Computed values

Mo vacancy near the interface of h-BN on monolayer MoS2, distance 3.1 Å from interface 2 into the MoS₂ monolayer, site bonded to 6 S atoms / HSE06+D3(BJ) (remark: one site in one model; the carrier is trapped on other atoms nearby; this method missed its lab check) / Fermi contact coupling of 95Mo at the atom carrying the most spin, charge state +1: 40.1 MHz